First-principles data

PBE gives ordered Hf₀.₂₅Zr₀.₂₅Ti₀.₅O₂ (C222) a ΔE_mix vs. I4̄m2 HfTiO₄ and I4̄m2 ZrTiO₄ of 0.298 meV/atom.